Formula, Symmetry, System, Functional, Surface energy [J/m²]
hcp Sc, No. 194, "(0001) slab, 15.3 Å film", DFT-LDA, 1.5
ordered Ga₀.₂₅Al₀.₇₅Sb, No. 160, "(112̄0) slab, 6.6 Å film", PET-OMat-S (machine-learned potential), 0.5